Calculated properties

HSE06 on r2SCAN geometries predicts that an O atom (bonded to 2 Ga and 1 Zn; 3.09 Å from the defect) at an O vacancy holding one H (charge +1; as H on metal; the missing O was bonded to 2 Ga and 1 Zn; nearest metals Ga at 1.7 Å, Zn at 2.0 Å, Ga at 2.5 Å, Zn at 2.9 Å and Ga at 3.1 Å) in a-GaZnO (Ga:Zn = 2:1) (remark: such values missed their lab check; a learned potential made the glass; includes a lasting rearrangement of the glass) has a ¹⁷O quadrupolar coupling constant C_Q of 5.59 MHz.
r2SCAN meta-GGA gives amorphous W36Si14N50 with one W atom replaced by Ga (average over sites) (remark: not checked against measurements; a learned potential made the glass; the glass settled further at some sites; sites were chosen for an easy hop of the host's atom) a migration barrier into a neighboring W vacancy of 0.46 eV.
r2SCAN meta-GGA gives an ordinary Si–O bond near the interface between the SiO2 film and the polar surfaces of Al0.25Ga0.75N (1.4 Å into the amorphous SiO2 from interface 2, the N face, (000-1), of Al0.25Ga0.75N against SiO2, total charge 0, reaction: Si-O + H2 → Si-H + H-O) (remark: one path at one site in one model; the bonds that change differ from those named; the reactants have a lower arrangement; the products have a lower arrangement; only H's modes are counted; not checked against measurements) a zero-point energy of the transition state minus that of the reactant state, with hydrogen of 0.103 eV, a ΔE_ZPE‡ (forward, D) of 0.073 eV, a ZPVE correction to the reverse reaction barrier with H of -0.108 eV, a change in reverse barrier height due to zero-point energy, D case of -0.076 eV, a ZPE(final state) − ZPE(initial state), H isotope of 0.211 eV and a ΔZPE of reaction for D of 0.149 eV.
PBEsol ΔSCF on r2SCAN+rVV10 geometries predicts that a surface O atom (bonded to 2 Al; 2.8 Å below the adsorbate-free surface's top heavy atom) beside intact adsorbed RuCp2 on bare amorphous Al2O3 (coverage 0.90 per nm²) (remark: its lab check passed, but had no case like this; one small patch, and a learned potential made the glass; a bond of the surface opens) has an O 1s BE (vs. E_vac of the adsorbate-free surface, one-point calibration to experiment) of 536.15 eV and an O 1s chemical shift referenced to the substrate's own O 1s line of -0.74 eV.
HSE06-D3(BJ)//r2SCAN+rVV10 predicts that the etch step *Ta + *OH + HF(g) → *Ta-F + H2O(g) (HF turning OH into H2O) on a-Ta2O5 (4.7 OH/nm²) (site Ta initially bonded to O at 1.90, 1.90, 1.90, 2.04, 2.09 and 2.10 Å, 1.27 nm² cell) (remark: not checked against measurements; a higher saddle may lie on the way; one patch of a glass that a learned potential made; other bonds change too; the saddle covers only a later part of the step; the surface is metastable, as it has a lower form) has an activation energy Ea with respect to the adsorbed reactant state of 0.57 eV.
ωB97M-V/SMD//B3LYP-D4 with 12 explicit outer waters plus a DLPNO-CCSD(T) correction found without them gives the aqueous equilibrium [Pt(OH)4(H2O)2] + C2H3N3 ⇌ [Pt(C2H3N3)(OH)4(H2O)] + H2O (ligand, in any protonation state: 1,2,4-triazole) (remark: not checked against measurements, and ωB97M-V/SMD's mean absolute error on binding constants is 2.5 log units) a log K at 25 °C of 10.2.
HISS gives an O vacancy with added H and F near the interface of HfO2/SiO2 on Si(001) (0.1 Å into the amorphous SiO2 from interface 1, the upper (001) face of Si against SiO2) (remark: one site in one model; not checked against measurements) an energy to remove the bound H and F as free atoms at constant charge 0 of 7.27 eV, a binding energy (positive if bound) relative to a free H atom and a free F atom (Fermi level at the VBM of Si) of 7.27 eV, a binding energy (positive if bound) relative to a free H atom and a free F atom (Fermi level at mid-gap of Si) of 7.27 eV and a binding energy (positive if bound) relative to a free H atom and a free F atom (Fermi level at the CBM of Si) of 7.27 eV.
GGA-PBEsol predicts that a (111) superlattice of perovskite BaTiO3 and CaTiO3 (2 and 2 cation planes in turn, stress-free, space group R3, pseudocubic axes a ≤ b ≤ c, single domain at 0 K and fixed strain) (remark: the same calculation in r2SCAN+rVV10 missed its lab check; the cell is polar, so this may be a frozen ferroelectric's response) has a lowest principal static dielectric constant of 46.2, a middle eigenvalue of the static dielectric tensor of 79.0 and a max. principal static k-value of 79.0.
r2SCAN ΔSCF on r2SCAN+rVV10 geometries gives a C atom (in C11H24HfN3; bonded to 3 H and N; one of 6 alike) of reacted HfCp(NMe2)3 (turned into C11H24HfN3 (with H from the slab, on O)) on OH- and H-passivated Ge(100)-2×1 (one of each per dimer, OH lining one side of the row and H the other) (coverage = 0.78/nm2) (remark: its lab check passed, but had no case like this; other products may be lower) a C 1s BE (vs. E_vac of the adsorbate-free surface, one-point calibration to experiment) of 290.07 eV.
r2SCAN+rVV10//rev-vdW-DF2 predicts that HCOOH adsorbed on Rh(211) precovered with 2.8 CH2CHCH2 per nm² (1.07 nm² cell) (remark: the same calculation in rev-vdW-DF2 missed its lab check on clean surfaces; the slab's lower magnetic state isn't used) has a ΔE_ads (negative for stable adsorption) of -0.79 eV and a ΔE_ads relative to the clean surface (positive = weaker adsorption) of 0.41 eV.
transition-state theory on r2SCAN+rVV10 gives one CO2 molecule in amorphous As2Se3 (at one cell's bottleneck, centred 1.46 Å from the nearest atom of the undisturbed glass, closest contact C to Se 2.87 Å) (remark: not checked against measurements; a learned potential made the glass; a lower path may be missing; the top is approximate, as no saddle converged; uncertain by an order of magnitude or more; a real film may be far more permeable) a log10 of that cell's dilute-gas permeability in mol/(m s Pa) at 25 °C of -31.5, a log10 of that cell's dilute-gas permeability in mol/(m s Pa) at 200 °C of -25.5 and a log10 of that cell's dilute-gas permeability in mol/(m s Pa) at 400 °C of -22.4.
PW6B95-D3(BJ)//ωB97X-D3(BJ) predicts that the gas-phase abstraction Ni(Me-amd)2 + OH → Ni(CH3NC(CH2)NCH3)(Me-amd) + H2O (Me-amd: N,N'-dimethylacetamidinate) (remark: the same calculation in ωB97M-V missed its lab check on transition metals' reaction enthalpies) has a heat of reaction ΔH at 298 K of -88.8 kJ mol⁻¹.
PBEsol on HSE06 geometries gives an O vacancy with added 2 F (charge 0; 0.1 Å into the amorphous SiO2 from the interface; nearest its centre are F at 1.1 Å, F at 1.4 Å and Si at 2.0 Å) in a stack of (001)-oriented monoclinic HfO2 on amorphous SiO2 (remark: atoms' shifts narrowly missed their lab check; one small model of the interface; atoms move off their sites) an initial-state shift in the 2p binding energy of one silicon atom caused by the defect centered 2.0 Å away of 0.48 eV, an initial-state shift in the 1s binding energy of one oxygen atom caused by the defect centered 2.3 Å away of 0.32 eV, an initial-state shift in the 4f binding energy of one hafnium atom caused by the defect centered 2.5 Å away of 0.02 eV, an initial-state shift in the 4f binding energy of one hafnium atom caused by the defect centered 2.6 Å away of 0.35 eV, an initial-state shift in the 1s binding energy of one oxygen atom caused by the defect centered 2.6 Å away of 1.37 eV and an initial-state shift in the 1s binding energy of one oxygen atom caused by the defect centered 2.7 Å away of -0.02 eV.
HSE06 on r2SCAN geometries predicts that an O atom (bonded to 4 In; 2.74 Å from the defect) at an O vacancy (charge +2; the missing O was bonded to 2 In and 2 Zn; nearest metals Zn at 2.1 Å, Zn at 2.5 Å, In at 2.5 Å, Zn at 2.9 Å and In at 2.9 Å) in a-InZnO (In:Zn = 1:3) (remark: such values missed their lab check; a learned potential made the glass; includes a lasting rearrangement of the glass) has a ¹⁷O quadrupolar coupling constant C_Q of 2.36 MHz.
r2SCAN on r2SCAN+rVV10 geometries predicts that the reaction Se-Se + HBr → Se-Br + H-Se of one molecule with one Se-Se bond in non-crystalline GeSe2 (at one typical 2.35 Å bond, attacked Se bonded to 1 Se and 1 Ge, leaving Se bonded to 1 Se and 1 Ge at 91° to the bond) (remark: barely checked against measurements; a learned potential made the glass; probably about 0.2 eV too low, to judge by coupled cluster on molecules) has an activation energy relative to the molecule's lowest-energy state next to the bond of 1.29 eV.
GGA-PBEsol gives a carbon adatom on hafnium (0001) (remark: the adatom is metastable, as it's lower once it enters or rearranges the surface) a d_min(adatom–Hf) at the lowest-energy adsorption site of 2.06 angstrom, a perpendicular height over the clean surface's highest atom, in the most favorable site of 0.39 angstrom and an unsigned Hirshfeld spin moment of the adatom in its ground-state adsorption site of 0.00 μB.
rev-vdW-DF2 on r2SCAN+rVV10 geometries predicts that one HCl molecule in amorphous TiSi2O6 (at one cell's lowest site, centred 3.12 Å from the nearest atom of the undisturbed glass, closest contact H to O 2.18 Å) (remark: not checked against measurements; a learned potential made the glass; bonds of the glass change; for the intact gas, which may also react with the glass; counted from a lower form of the glass) has a solution energy (relative to the free gas, negative if bound) of -0.37 eV.
DD-r2SCAN predicts that Hg substituting for Ge in rutile GeO2 (ground-state structure at each charge state q) (remark: not checked against measurements) has a relaxation volume in charge state -1 with the Fermi level at the valence band maximum of 15.8 Å3 and a relaxation volume ΔV_rel of the -1 charge state, Fermi energy at the conduction band edge of 7.5 Å3.
harmonic transition-state theory on r2SCAN+rVV10//rev-vdW-DF2 predicts that the reaction Ti(N(CH3)2)3(Cp)* → Ti(CH3NCH2)(N(CH3)2)2(Cp)* + H* on Si-terminated C54-TiSi2(111) precovered with 17.6 Ti per nm² (1.82 nm² cell) (remark: the same calculation in rev-vdW-DF2 missed its lab check on clean surfaces' barriers; the program warned about an electronic state; an adsorbed state may be short-lived; may be too fast, as any rise to the separated fragments isn't counted) has a decadic logarithm of the forward rate coefficient in s⁻¹ at 200 °C of 9.2, a decadic logarithm of the forward rate coefficient in s⁻¹ at 300 °C of 9.7 and a decadic logarithm of the forward rate coefficient in s⁻¹ at 400 °C of 10.2.
rev-vdW-DF2//PBE0-D3(BJ) gives the gas-phase reaction CH2CCHCHCHCCH → CH2CCCHCHCCH + H (remark: not checked against measurements) a ΔH_rxn at 298 K of 341.9 kJ mol⁻¹.
GGA-PBEsol predicts that Mo_3 adsorbed on 4H-SiC(0001) precovered with 1 ML of H (one atop each topmost Si) (lowest-energy configuration found, surface reaction allowed) (remark: the same calculation in r2SCAN+rVV10 missed its lab check; it reacts with the surface, and a lower structure may well be missing) has a −E_form per atom of the adsorbed cluster, relative to isolated adatoms (positive = stable) of 1.68 eV.
HSE06 hybrid DFT predicts that In substituting for Ga neighboring B substituting for Ga in wurtzite GaN (space group P63mc) (charge +1, spin 1/2, about C1 symmetry, nucleus: Ga with 4 N at 1.91 to 1.93 Å, 1.93 Å from the atom with the most spin) (remark: the isotropic part lacks core polarization) has a smallest-magnitude principal value of the ⁶⁹Ga hyperfine tensor of -95.9 MHz, a ⁶⁹Ga principal hyperfine coupling constant (second largest in magnitude) of -96.8 MHz and a largest-magnitude principal value of the ⁶⁹Ga hyperfine tensor of -98.5 MHz.
HISS + one-dimensional multiphonon theory with HSE06 coupling gives a vacant O site neighboring Al substituting for Si in quartz (SiO2) (space group P3221) (spin-polarized, total moment 0 μB at charge state +1 and 1 μB at charge state 0, not the lowest-energy structure but a metastable one at charge state +1) (remark: it has rearranged away from the named sites; one charge is never the lowest (negative U); the carrier changes its orbital on the way; one vibration describes it poorly; depends on where the coupling is taken; such values missed their lab check badly, and real capture can be far faster) a direct multiphonon hole capture cross-section at 300 K, charge state 0 of 2.2e-18 cm².
TASK gives O at an interstitial site near the interface between (001)-oriented bixbyite In2O3 and an amorphous Al2O3 overlayer (at a depth of 5.0 Å in amorphous Al2O3 from interface 1, bonded to 2 Al + 1 O for q = 0 and to 3 Al for q = -2) (remark: one site in one model; its depth differs with its charge; the same calculation in HSE06 missed its lab check) a thermodynamic charge transition level ε(0/-2) above the valence-band maximum of bixbyite In2O3 of 1.29 eV.
r2SCAN meta-GGA gives oxygen vacancy in amorphous In–Ge–O (In:Ge = 5:1) (EF at the CBM, referenced to ½O2) (remark: a learned potential made the glass; not checked against measurements) a standard deviation of the formation energy over sites, charge state +2 of 0.67 eV.
r2SCAN meta-GGA predicts that Cu at an interstitial site neighboring Ba substituting for Hf in monoclinic HfO2 (q = -1) (remark: such values missed their lab check) has an initial-state O 1s core-level binding energy shift relative to the pristine crystal for an atom 3.3 Å from the defect center of 0.43 eV, an initial-state O 1s core-level binding energy shift relative to the pristine crystal for an atom 3.5 Å from the defect center of -0.56 eV, an initial-state O 1s core-level binding energy shift relative to the pristine crystal for an atom 3.6 Å from the defect center of -0.18 eV, an initial-state O 1s core-level binding energy shift relative to the pristine crystal for an atom 3.8 Å from the defect center of -0.11 eV, an initial-state O 1s core-level binding energy shift relative to the pristine crystal for an atom 3.9 Å from the defect center of -0.62 eV and an initial-state O 1s core-level binding energy shift relative to the pristine crystal for an atom 4.3 Å from the defect center of -0.67 eV.
LAK on r2SCAN geometries gives a Zn atom (bonded to 5 O; 2.54 Å from the defect) at interstitial H (charge +1; as a hydroxyl; nearest metals Zn at 2.5 Å, Ga at 2.5 Å, Ga at 2.6 Å, Zn at 2.6 Å and Ga at 2.7 Å) in amorphous In-Ga-Zn oxide (In:Ga:Zn = 1:4:1) (remark: such values missed their lab check; a learned potential made the glass; the sign means little, as η is near 1) a zinc-67 quadrupolar coupling C_Q of -20.4 MHz.
RPBE//rev-vdW-DF2 gives TaF5 adsorbed on the Al-terminated Al3Ta(110) surface pre-covered by 15.1 F nm⁻² (lateral cell area: 1.4 nm²) (remark: the same calculation in rev-vdW-DF2 missed its lab check on clean surfaces; the surface itself rearranges; the layer rearranges into a lower form than its reference; an adsorbed state may be short-lived; the layer has a lower arrangement that the search missed; the search may have missed a lower arrangement of the layer; may include a further rebuilding of the surface; it binds differently on the clean surface) a ΔE_ads relative to the clean surface (positive = weaker adsorption) of 1.04 eV.
PBE0-D3(BJ)//ωB97X-D3(BJ) predicts that the gas-phase dissociative electron attachment e⁻ + MoCl4(thf)2 → MoCl4(thf)⁻ + THF (thf: tetrahydrofuran) (remark: not checked against measurements) has a thermochemical onset at 0 K of -1.79 eV.
HSE06 hybrid DFT gives interstitial H atom in the vicinity of the a-Al2O3/a-SiO2 interface (0.7 Å from interface 1 in a-SiO2, bonded to 1 O for q = +1 and to 2 Al for q = -1) (remark: one site in one model) a net spin magnetic moment in charge state +1 of 0.00 μB, a shortest bond length of the H atom, to O, charge state +1 of 0.997 angstrom and an intrinsic atomic orbital (IAO) partial charge of H in charge state +1 of 0.41 e.
rev-vdW-DF2 gives an ordered monolayer of the carboxylic acid C7H5F9O2 (R-COOH → RCOO* + ½ H2, R = 1H,1H,2H,2H-perfluorohexyl) on pristine (111) facet of Ir (molecules packed at 2.62 per nm², 1 to a cell) (remark: this kind of calculation missed its lab check) a monolayer thickness d between the uppermost atoms of the uncoated substrate and of the molecules, neglecting H of 8.5 angstrom.
DD-PBE0 on HSE06 geometries predicts that S substituting for Si in zincblende SiGe (an ordered alloy, charge +1, spin 1/2, about Td symmetry, nucleus: Ge with 3 Si at 2.39 Å and 1 S at 2.51 Å, with the most spin, mean of 4 alike) has a N↑ − N↓ in the atom's Voronoi cell of 0.112 electrons.